Calculated properties

wurtzite GaN co-doped with Sr (4.17% of cation sites) and Ge (4.17% of cation sites) (relaxed lattice parameters and positions (zero stress), one Ga44Sr2Ge2N48 SQS, no configurational averaging) was studied in r²SCAN+rVV10, where its mean net Bader charge of Ga equals 1.66 e, its mean net Bader charge of Sr equals 1.44 e, its mean net Bader charge of Ge equals 2.06 e and its mean net Bader charge of N equals -1.67 e. Within ωB97M-V//r²SCAN+rVV10, the ligand transfer F* + HI → I* + HF, which hands I to a top Sc atom (originally bonded to 5 F) on ScF3(100) slab at its fivefold-coordinated site (1.62 nm² surface cell) (remark: r2SCAN+rVV10 missed its lab check on barriers; a barrierless path may exist; a higher saddle may lie on the way; the saddle covers only a later part of the step; the saddle covers only part of the step; the saddle may be that of another motion) is found to have a reverse activation energy from the adsorbed products of 0.02 eV. a slab model of the orthorhombic Pca21 ZrO2 (001) surface (free-standing, 6 cation layers) (polar c axis, 1×2 supercell, 2 OH⁻ adsorbed on the positive surface and as many H⁺ on the negative, 2 La substituting for Zr and 1 O vacancy, all per 53 Å² cell, dopants in the central layers) was studied in PBEsol on r²SCAN+rVV10 geometries (remark: not checked against measurements; the doped film is only metastable; includes a rearrangement of a face; sensitive to the arrangement of H; its sign can depend on which middle layer the dopants took), where its Δ[E_vac(+P face) − E_vac(−P face)] on doping equals -1.37 eV. A Zn atom (bonded to 4 O at 1.92 to 2.22 Å) (the lower in coupling of 2 such) in gallium zinc oxide (amorphous, 1 Ga per 1 Zn) (pristine, quenched model 5) was studied in LAK on r²SCAN geometries (remark: such values missed their lab check; a learned potential made the glass), where its electric quadrupole interaction constant C_Q(⁶⁷Zn) equals 28.1 MHz. the reaction CHC* → CH* + C* on Si/Ti-terminated C54-TiSi2(131) (axes a < b < c) was studied in harmonic transition-state theory on rev-vdW-DF2 (remark: this method missed its lab check on barriers; the surface itself rearranges), where its log10 kb (s⁻¹ per site, unit coverages) at 300 °C equals 1.9. The band of the C-C stretch of CH bonded to two C and Ru (the lower in wavenumber of 2 such; one mode per cell) at the reacting site after the step O-H* + RuCp2 → O-Ru(C5H5)* + CpH on OH-terminated α-cristobalite SiO2(101) with 4.9 single Si-OH groups per nm² (cell area 1.6 nm²) was studied in DFT (PBEsol) (remark: the product may have lower forms), where its average bond length for the stretching mode equals 1.440 angstrom. polar orthorhombic (Pca21) ZrO2 with Ga on 6.25% of the cation sites and compensating vacancies on 1.56% of the O sites (lattice-matched to the polar phase's (001) plane under -2% biaxial strain, own minimum-energy orientation, cation disorder from a single Zr30Ga2O63 SQS) was studied in DFT (PBEsol) (remark: not checked against measurements), where its relative energy with respect to the ferroelectric Pca2_1 film equals -19.7 meV per formula unit. Within r²SCAN+rVV10//rev-vdW-DF2, CCF3 on Ir(100) (remark: the same calculation in rev-vdW-DF2 missed its lab check) is found to have a formation energy relative to CH4(g), HF(g) and H2(g) of 2.59 eV. Within DFT (r2SCAN), an added oxygen atom in amorphous W4N (average over simulation cells) (remark: not checked against measurements; a site's energy may be too low, if the glass itself settled; a most stable site has a host atom moved to another place, and a lower one may have been missed; the glass itself settled at a site, which makes this unsure; a cell of the glass isn't fully settled; the settled glass's own saddles weren't calculated, which makes the barrier unsure; the search's rougher settings may have chosen the wrong site or path; a learned potential made the glass) is found to have a zero-point vibrational correction to Ea for diffusion of -0.02 eV. Within r²SCAN+rVV10, a bilayer of ZrSSe (Se-Zr-S from the bottom) on ZrSSe (S-Zr-Se from the bottom) in AbC CaB stacking (registry given bottom first, anions in caps) (remark: not checked against measurements) is found to have a relative energy with respect to AbC AbC stacking of 83.54 meV per unit cell and a vertical separation between the closest atomic planes of neighboring layers of 3.714 angstrom. The Sn_Hf-Nb_Hf complex in monoclinic hafnium oxide (charge -2, spin 1/2, about C1 symmetry, nucleus: Sn with 3 O at 2.15 to 2.25 Å, part of the defect, 3.22 Å from the atom with the most spin) was studied in PBEsol on HSE06 geometries (remark: the isotropic part lacks core polarization), where its Fermi contact term of the ¹¹⁹Sn hyperfine interaction equals 297 MHz and its axial component b of the tin-119 hyperfine tensor (A∥ = A_iso + 2b) equals -1.92 MHz. The S_C-O_C complex in 4H-silicon carbide (4H polytype, charge +1, spin 1/2, on the hexagonal site of C and the hexagonal site of C, about C1 symmetry, nucleus: C with 4 Si at 1.88 to 1.89 Å, 4.73 Å from the atom with the most spin) was studied in r²SCAN on HSE06 geometries (remark: probably depends on the cell's size; sensitive to the k-mesh; rough, as it's sensitive to the k-mesh; in a test radical the isotropic part was over 25% off the all-electron value), where its A_iso(¹³C) equals 35.7 MHz and its dipolar part of the ¹³C hyperfine interaction, (A∥ − A_iso)/2 equals 0.31 MHz. Within DFT (r2SCAN), a-SiO2 of ordinary density, built by bond switching, containing one interstitial Mo atom (q = +1, EF = Eg/2 above the VBM, average of the lowest-energy sites of all cells) (remark: not checked against measurements; the glass is a bond-switching model) is found to have an E_sol vs. bulk Mo of 4.17 eV and a solution energy (atomic Mo reference) of -1.44 eV. gaseous PdH(hfac) (name: (hexafluoroacetylacetonato)hydridopalladium) was studied in ωB97M-V//ωB97X-D3(BJ), where its C 2p contribution to the hole orbital after ionisation without geometry relaxation equals 49 %, its O 2p contribution to the hole orbital after ionisation without geometry relaxation equals 40 %, its Pd 4d contribution to the hole orbital after ionisation without geometry relaxation equals 7 % and its RMS radius of the orbital vacated by vertical ionization equals 1.8 angstrom. an Ni atom dissolved interstitially in amorphous SiOCN with 11% H content (q = +2, EF = Eg/2 above the VBM, average of the lowest-energy sites of all cells) was studied in DFT (r2SCAN) (remark: not checked against measurements; the glass is a bond-switching model), where its E_sol vs. bulk Ni equals 4.29 eV and its solution energy (atomic Ni reference) equals -0.30 eV. Within hybrid DFT (HSE06), the H_i-Si_Al complex in α-alumina (spin magnetic moments of 1 and 0 μB in charge states +1 and 0, respectively, metastable in charge state 0) (remark: one charge is never the lowest (negative U)) is found to have a ΔQ (+1/0) of 2.53 amu^½ Å and a maximum displacement of any atom between the q = +1 and q = 0 geometries of 0.28 angstrom.